With r2SCAN+rVV10, we obtain for SrNiSn2 in Cmcm a shear modulus of elasticity of 34 GPa and a modulus of elasticity of 87 GPa.